[HSE12] WMo4S4Se6 (Cm), sheet, 1 layer: calculated Eg = 2.19 eV